Simulation summary

## a free-standing (110) film of 6 cation layers cut from rutile (P42/mnm) TiO2, 2×1 cell, bare, doped with 1 Ta for Ti and 1 N for O per 38 Å² cell, dopants in the middle layers
PBEsol on r2SCAN+rVV10 geometries results
remark: not checked against measurements
solution energy (taking up monoclinic TaON and giving off rutile TiO2): 0.680 eV per Ta
magnitude of the change on doping in the vacuum-level step: 0.13 eV